Calculated properties

Crystal & Space group & System & Method & Result \\
\hline
Zn5Se2Te3 & Imm2 & - & r2SCAN meta-GGA & CBM effective mass 0.12 mₑ \\
Si$_2$CGe & Fmm2 & (110)-oriented surface, 4.9 Å thin film & r2SCAN meta-GGA & mean NN distance 1.887 Å; slab thickness between the outermost nuclei 4.944 Å; minimum interatomic distance 1.803 Å \\
Ag5Cu4 & Fmmm & (010) surface, 8.1 Å film & optPBE-vdW & workfunction 4.5 eV \\
ScHf$_3$Al$_8$ & P3m1 & lead-on-aluminum substitution (site 3 of 4), 1 out of 24 & r2SCAN meta-GGA & cell parameter a 5.270 Å; lattice parameter c 8.742 Å; mean distance between the dopant and its 6 nearest neighbours 2.771 Å; per-atom volume change ΔV/V$_0$ 1.604 % \\